CaPdPtGe₂ (calcium palladium platinum germanide) (I-4m2), Co-for-Pd substitution, 1 in 5; r²SCAN; lattice constant a: 4.263 Å; lattice constant c: 10.20 Å; mean distance from the doped site to its 4 nearest neighbours: 2.383 Å; change in volume per atom: -1.442 %
(10-10)-oriented intermetallic Hf₂IrAl₃ surface (P6₃/mmc), 9.0 Å film; GGA-PBEsol; density of states within about 0.2 eV of the Fermi level: 0.894 states/eV per atom
cubic zirconium nitride, Re-for-Zr substitution, 1 in 16; TM; density of states within about 0.4 eV of the Fermi level: 0.349 states/eV per atom
(11-20)-oriented intermetallic CaZn surface (R-3m), 10.9 Å film; HSE; density of states within about 0.2 eV of the Fermi level: 0.804 states/eV per atom
intermetallic Zr₆AuSn₂ (P31m), neutral Sn-on-Zr antisite (4-fold site), 27-atom cell; LDA; density of states within about 0.4 eV of the Fermi level: 0.904 states/eV per atom
Ti₆MnP₂ (titanium manganese phosphide) (P31m), Hf-for-Ti substitution (12-fold site), 1 in 18; r2SCAN+rVV10+SOC (remark: doubtful: it includes the strain energy of another functional's geometry); substitution energy: 0.30 eV
Ca₃Ga₂Ge₄ (calcium gallium germanide) (C2/m), In-for-Ge substitution (next to 1 Ga and 2 Ge), 1 in 12; rev-vdW-DF2 (remark: doubtful: it includes the strain energy of another functional's geometry); substitution energy: 0.37 eV
chalcopyrite zinc silicon arsenide, Te-for-As substitution, 5% Te; GGA-PBEsol; calculated widest gap near the Fermi level: 1.013 eV; calculated gap between filled and empty levels: 0.000 eV; vs experiment: undoped ZnSiAs2 (chalcopyrite, I-42d): band gap = 1.7 eV (300 K, direct)
Sb₂STe₂ (P-1), neutral S-on-Sb antisite (next to 2 S and 4 Te), 30-atom cell; r2SCAN+D3(BJ); mean outward shift of the defect site's first shell of neighbours: 0.024 Å; largest shift of a host atom: 0.414 Å
HfNbV₂O₈ (hafnium niobium vanadium oxide) (Cm), Ta-for-vanadium substitution (6-fold site), 1 in 6; HSE; net spin moment of the cell: 9 μB; largest spin moment on one atom: 1.645 μB
intermetallic Fe₂CoPd (P4/mmm); GGA-PBEsol; density of states within about 0.4 eV of the Fermi level: 0.839 states/eV per atom; spin polarisation near the Fermi level: -61.36 %; largest spin moment on one atom: 3.013 μB
Ti₂Hf₂CN₃ (P4/mmm), neutral Hf-on-Ti antisite, 32-atom cell, from the pure elements; PET-MAD-S 1.6 (machine-learned potential); defect formation energy: -0.05 eV
(10-10)-oriented intermetallic Hf₂Mn₃Ga surface (P6₃/mmc), 4.2 Å film; HSE; density of states within about 0.2 eV of the Fermi level: 0.622 states/eV per atom; spin polarisation near the Fermi level: 11.03 %; largest spin moment on one atom: 4.321 μB
Y₃Zn₂Si₄ (yttrium zinc silicide) (C2/m), (010) surface plane, 8.1 Å film; optB88-vdW (remark: doubtful: it includes the strain energy of another functional's geometry); surface energy: 1.27 J/m2
intermetallic AuCu₅Sn₄ (P1), neutral Cu self-interstitial, 30-atom cell, from the pure elements; r²SCAN; defect formation energy: 0.12 eV
(001)-oriented zinc oxide surface (Pnma), 7.8 Å film; HSEsol; calculated band gap: 2.99 eV; vs experiment: bulk ZnO (phase not stated): band gap = 3.37 eV (direct, bulk, approximate)
intermetallic TiPd₃ (I4/mmm), Cd-for-Pd substitution (site 2 of 2), 1 in 24; r²SCAN; lattice constant a: 3.888 Å; lattice constant c: 7.922 Å; mean distance from the doped site to its 12 nearest neighbours: 2.810 Å; change in volume per atom: 0.862 %
(100)-oriented CdAg₂SiTe₄ surface (I-42m), 12.5 Å film; r²SCAN; surface energy: 0.45 J/m2
(101)-oriented intermetallic Hf₂Nb₂Zn surface (I4/mmm), 9.8 Å film; vdW-DF-C09 (remark: doubtful: it includes the strain energy of another functional's geometry); surface energy: 2.73 J/m2
ZrTeS₄, neutral Zr-on-Te antisite in a sheet, 36-atom cell, from the pure elements; TM (remark: doubtful: it includes the strain energy of another functional's geometry); defect formation energy: -4.89 eV
BaSrBi2NiTe2O12 (R3); HSE; volume: 13.3 Å³/atom
AlN (Fm-3m); HSE; calculated widest gap near the Fermi level: 6.127 eV; calculated gap between filled and empty levels: 6.127 eV; vs experiment: AlN (phase not stated): band gap = 6.2 eV (298 K, second group's measurement, ±0.1 eV, optical absorption)
La2Pt2Si3Ge (Amm2); r²SCAN; density of states within about 0.4 eV of the Fermi level: 0.331 states/eV per atom; energy of mixing from LaPtSi2 and LaPtGe2 in the Cmcm structure: -23.09 meV/atom
ScSeCl (Pmmn); PET-MAD-S 1.6+D3(BJ) (machine-learned potential); bulk modulus: 30 GPa